DFT results

Calculations on Mg2MnCl6 (C2/m) (no spin) with LDA (remark: doubtful: it includes the strain energy of another functional's geometry) yield an energy referenced to the solution from a ferromagnetic initial guess of 1672 meV per Mn atom. Calculations on bcc Fe (Im-3m) (+2% biaxial strain in the (110) plane) with MACE-MPA-0 (machine-learned potential) yield a strain energy Es of 11.07 meV per atom and a mean in-plane normal stress in the tension-positive convention of 7.179 GPa.